Crystal  Symmetry  Theory  ΔE<sub>f</sub> [eV/atom]  measured
triclinic ZnCrO<sub>3</sub>  P-1, No. 2  r2SCAN+rVV10  -2.0  -
Rh2Pt5B  P-6m2  r²SCAN  -0.1  -
tetragonal Mn<sub>6</sub>GaAlC<sub>2</sub>  P4/mmm, No. 123  r²SCAN  -0.2  -
tetragonal PbF<sub>4</sub> (lead(IV) fluoride)  I4<sub>1</sub>/a, No. 88  r²SCAN  -2.0  PbF4 (I4/mmm): formation enthalpy = -930.7 kJ/mol (298 K)
orthorhombic IrSiSb  Pmn2<sub>1</sub>, No. 31  r²SCAN  -0.4  -
orthorhombic RbLuAlF<sub>7</sub>  Cmcm, No. 63  r²SCAN  -3.8  -
orthorhombic Ag<sub>2</sub>Hg<sub>3</sub>S<sub>4</sub>  I222, No. 23  r²SCAN  -0.2  -
tetragonal In<sub>4</sub>SbP<sub>3</sub>  P-4m2, No. 115  r²SCAN  -0.3  -
triclinic IrSi<sub>5</sub>As<sub>3</sub>  P1, No. 1  LDA  -0.2  -
Cs2HgSn  Cmme  r²SCAN  -0.3  -
tetragonal HfNb<sub>3</sub>Re<sub>4</sub>C<sub>2</sub>  P4mm, No. 99  r²SCAN  -0.4  -
Zn2ICl  P3m1  r2SCAN+rVV10  -0.6  -
orthorhombic TlCuZrSe<sub>3</sub>  Cmcm, No. 63  r²SCAN  -1.0  -
orthorhombic Ba<sub>3</sub>AsTe  Fddd, No. 70  r²SCAN  -1.5  -
LiH  Fm-3m  r²SCAN  -0.5  formation enthalpy = -91 kJ/mol (NaCl type, 298 K)
Ruddlesden-Popper Sr<sub>2</sub>FeO<sub>4</sub>  -  r2SCAN+rVV10  -2.6  -
monoclinic Cu<sub>2</sub>PdCl<sub>4</sub>  C2/m, No. 12  r2SCAN+rVV10  -0.7  -
monoclinic CaAlTaO<sub>5</sub>  C2/c, No. 15  r²SCAN  -3.3  -
orthorhombic BaNi<sub>2</sub>F<sub>6</sub>  Pnma, No. 62  r2SCAN+U  -2.9  -
triclinic K<sub>2</sub>Fe<sub>3</sub>O<sub>6</sub>  P-1, No. 2  r2SCAN+U  -1.6  -
tetragonal ThTiO<sub>4</sub>  I4<sub>1</sub>/amd, No. 141  r²SCAN  -3.7  -
trigonal Ba(PF<sub>6</sub>)<sub>2</sub> (barium hexafluorophosphate)  P-3m1, No. 164  r2SCAN+rVV10  -3.2  -
orthorhombic AgNO<sub>3</sub> (lunar caustic)  Ama2, No. 40  r²SCAN  -0.3  AgNO3 (Pbca): formation enthalpy = -124.39 kJ/mol (298.15 K)
triclinic KMn<sub>5</sub>O<sub>10</sub>  P-1, No. 2  r2SCAN+U  -1.9  -